DFT results

1. Pd9Ga2Bi in #123: r²SCAN calculated band gap with SOC 0.00 eV
2. Ca4ZnTa3N8 in R-3m: r²SCAN reflectance (λ = 450 nm) 30 %, reflectance (λ = 550 nm) 25 %, reflectance (λ = 633 nm) 20 %, reflectance (λ = 650 nm) 20 %